First-principles data

r²SCAN gives hexagonal B₂Zr (P6/mmm, no. 191) (AlB₂-type phase, under pure shear stress on (0001) along [11̄00]) (remark: past the first instability in r2SCAN) a d_min(Zr–B) at peak stress (neighbor pairs of the unstrained lattice) of 2.37 Å, a d_max(Zr–B) at peak stress over pairs that are neighbors at zero strain of 3.00 Å, a shortest B–B bond length at peak stress among bonds present in the unstrained crystal of 1.8 Å and a max. B-B interatomic distance at max. stress (zero-strain neighbor list) of 1.83 Å.